When the (11-20) surface of wurtzite AlAs (P63mc) (4.0 Å film) is calculated with r²SCAN+D3(BJ) (remark: doubtful: it includes the strain energy of another functional's geometry), the surface energy is 0.8 J/m2.
We ran DFT-PBE on PtNi3GeSi3 (Pm) and found that its volume is 13 Å³/atom.
When Al6SbAs5 (P31m) is calculated with DFT-PBEsol, the electron effective mass is 0.14 m_e.
We ran SCAN on the O_i^0 defect in MoNbSe4 (P-6m2) (24-atom cell) and found that its density of states within about 0.4 eV of the Fermi level is 0.227 states/eV per atom.